Simulation summary

We ran r²SCAN on the (10-11) surface of TcIr3 (P63/mmc) and found that its surface energy is 3.1 J/m2.
We ran r²SCAN+rVV10 on Ag$_2$CdS$_3$SeSi (Pc, monoclinic) and found that its volume is 23 Å³/atom.
We ran HSE06 with independent particles on SrMnAsF (P4/nmm) and found that its electronic permittivity by independent particles on HSE06's bands is 6.33 and its absorption coefficient at 193 nm on HSE06's bands is 93.15 per μm.
When intermetallic Nd$_2$InGa$_2$ (P4/mbm, tetragonal) is calculated with r²SCAN+rVV10, the formation energy is -0.7 eV/atom.
When nickel tantalum oxide (NiTaO$_3$) (P-1, triclinic) is calculated with r²SCAN+U, the density is 8.73 g/cm³ and the energy above competing phases is 306 meV/atom.
We ran HSE06 on zinc scandium sulfide (ZnSc$_2$S$_4$) (Fd-3m, cubic) and found that its net magnetic moment is 0.0 μB/atom.
We ran r²SCAN on the (110) surface of BiCaO$_6$SrY (P2$_1$, monoclinic) and found that its surface energy is 1.2 J/m2.
We ran r²SCAN on Ni$_3$As$_2$ (trinickel diarsenide) (P-4m2, tetragonal) and found that its volume is 14 Å³/atom.
When the (100) surface of LiN$_2$P (I-42d, tetragonal) is calculated with r²SCAN+rVV10, the surface energy is 2.5 J/m2.
When Ca3PbSe4 (Pm-3m) is calculated with phonons at Γ and the response to a field (r²SCAN+rVV10), the static permittivity, as AMSET was given it is 21.6 and the polar phonon's effective energy is 23 meV.
We ran Meep, on r²SCAN on cubic platinum dibismuthide and found that its wire-grid extinction ratio at 193 nm is 11.4 dB and its wire-grid transmittance at 193 nm is 27 %.
We ran an optimally tuned hybrid (PBE-based) on Ga$_2$SSi (I-42d, tetragonal) and found that its tuned share of exact exchange at short range is 23.8 % and its spread of the Wannier function that it's tuned on is 2.61 Å².
When Cs2MnTe2 (Ibam) is calculated with r²SCAN, the bulk modulus is 16 GPa.
When the (001) surface of titanium niobium carbide (Ti$_4$NbC$_4$) (I4/m, tetragonal) is calculated with r²SCAN, the work function is 3.9 eV.
We ran r²SCAN on calcium praseodymium copper phosphide (CaPr$_2$Cu$_4$P$_4$) (C2/m, monoclinic) and found that its transmittance of daylight through a film 200 nm thick is 0.00 %, its plasmonic quality −ε1/ε2 at 555 nm is 0.00, its reflectance at 555 nm is 42 % and its contrast of the reflectance between polarisations at 555 nm is 5 points.
When CdSe (P63mc) is calculated with HSE06, the lattice thermal conductivity in its best direction at 300 K by the Boltzmann equation in HSE06 is 7.61 W/(m K).
We ran r²SCAN, from the optical spectrum on intermetallic Ac$_3$Pt$_7$Cu$_2$ (R-3m, rhombohedral) and found that its plasma energy of the free electrons is 2.94 eV.
We ran HSE06 on MgFeCrO4 (Imma) (temperature: 300) (remark: without scattering by spins) and found that its lattice thermal conductivity in its best direction at 300 K by the Boltzmann equation in HSE06 is 32.36 W/(m K), its mean lattice thermal conductivity with one isotope of each element at 300 K by the Boltzmann equation in HSE06 is 31.07 W/(m K), its lattice thermal conductivity along a at 300 K by the Boltzmann equation in HSE06 is 29.88 W/(m K), its lattice thermal conductivity along b at 300 K by the Boltzmann equation in HSE06 is 32.36 W/(m K) and its lattice thermal conductivity along c at 300 K by the Boltzmann equation in HSE06 is 30.17 W/(m K).
When BrCrCu$_6$O$_8$ (Fm-3m, cubic) is calculated with r²SCAN+U, the density is 5.82 g/cm³, the energy above competing phases is 20 meV/atom and the states at Fermi level is 0.03 per eV per atom.
We ran r²SCAN+rVV10 on CdIn4As4Se (R3m) and found that its lattice thermal conductivity in its best direction at 300 K by the Boltzmann equation in r2SCAN is 10.49 W/(m K).
Experimentally, CdAs2 (I4122) has a density of 5.8 g/cm³ (directly measured). We ran r²SCAN on CdAs$_2$ (cadmium diarsenide) (Pna2$_1$, orthorhombic) and found that its density is 5.29 g/cm³, its energy above competing phases is 6 meV/atom and its cohesive energy is 2.41 eV/atom.
When intermetallic TiPt (P-3m1, trigonal) is calculated with r²SCAN, the density is 12.89 g/cm³, the cohesive energy is 6.14 eV/atom and the states at Fermi level is 0.666 per eV per atom.
We ran Boltzmann equation in the hybrid HSE06 on chalcopyrite cadmium silicon diarsenide (temperature: 300) and found that its mean lattice thermal conductivity at 300 K by the Boltzmann equation in HSE06 is 8.44 W/(m K), its lattice thermal conductivity in its worst direction at 300 K by the Boltzmann equation in HSE06 is 7.84 W/(m K), its ratio of the best direction's lattice thermal conductivity to the worst's at 300 K by the Boltzmann equation in HSE06 is 1.11 and its mean width of the phonons, as a share of their frequency, at 300 K by the Boltzmann equation in HSE06 is 0.93 %.
We ran r²SCAN on the (100) surface of ordered ZnTe$_{0.25}$S$_{0.75}$ (P-43m, cubic) and found that its surface energy is 0.6 J/m2.
When strontium lanthanum copper silicide (SrLaCuSi$_3$) (Cmmm, orthorhombic) is calculated with r²SCAN, the volume is 22 Å³/atom.
When CdGaSbTe (Pmn21) (temperature: 300) is calculated with HSE06, the lattice thermal conductivity in its best direction at 300 K by the Boltzmann equation in HSE06 is 7.30 W/(m K), the mean lattice thermal conductivity with one isotope of each element at 300 K by the Boltzmann equation in HSE06 is 6.34 W/(m K), the share of the heat-carrying phonons' scattering that is by four-phonon collisions at 300 K by the Boltzmann equation in HSE06 is 15.8 %, the free path beyond which half of the heat is carried at 300 K by the Boltzmann equation in HSE06 is 164.6 nm, the lattice thermal conductivity along a at 300 K by the Boltzmann equation in HSE06 is 7.30 W/(m K) and the lattice thermal conductivity along b at 300 K by the Boltzmann equation in HSE06 is 5.22 W/(m K).
We ran the Boltzmann equation for a metal (on r²SCAN's electron-phonon coupling, with PBEsol's spin-orbit correction) on intermetallic CaIrSn$_2$ (Cmcm, orthorhombic) and found that its mean free path of electrons at 300 K is 8.4 nm, its phonon-limited resistivity at 300 K in r2SCAN, with any correction for spin-orbit coupling is 27.24 μΩ cm, its resistivity at 300 K of a square wire 8 nm wide in r2SCAN, with any correction for spin-orbit coupling is 32.6 μΩ cm, its Drude lifetime of the electrons at 300 K in r2SCAN, with any correction for spin-orbit coupling is 13.0 fs, its ratio of the highest to the lowest resistivity by direction in r2SCAN, with any correction for spin-orbit coupling is 2.29 and its phonon-limited resistivity at 300 K along the best direction in r2SCAN, with any correction for spin-orbit coupling is 18.50 μΩ cm.
When Hf2TiCo2Si3 (Cmcm) is calculated with r²SCAN, the shear modulus is 109 GPa and the Young's modulus is 270 GPa.
We ran r²SCAN+rVV10 on silver zinc indium telluride (AgZn$_2$InTe$_4$) (I-4, tetragonal) and found that its formation energy is -0.4 eV/atom.
We ran DD-r²SCANH with spin-orbit coupling on AlNbO$_4$ (aluminium niobate) (P2/c, monoclinic) and found that its excess of the least direct gap over the band gap by DD-r2SCANH is 0.13 eV.
We ran r²SCAN+rVV10 on zinc indium aluminum sulfide (ZnInAlS$_4$) (R3m, rhombohedral) and found that its calculated band gap is 0.9 eV.
When scandium nitride (Sc$_5$N$_4$) (C2/m, monoclinic) is calculated with r²SCAN, the net magnetic moment is 0.0 μB/atom.